{"formula": "vinyltrimethylsilane adsorbed on hydroxylated α-Al2O3(0001), with 15.3 bridging OH per nm²", "case": "coverage 0.73 per nm², intact", "xc": "r2SCAN+rVV10", "net Bader charge of the adsorbate [e]": 0.01, "shift in the local vacuum level above the surface upon adsorption [eV]": -0.01}
{"formula": "Mo(cyclo[CCHCHCHCH]) on the Mo(110) surface", "xc": "rev-vdW-DF2", "net Bader charge of the adsorbate [e]": -0.98, "work function shift on adsorption at 1 adsorbate per 1.12 nm² [eV]": -0.62, "highest harmonic vibrational frequency of the adsorbate [cm^-1]": 3072}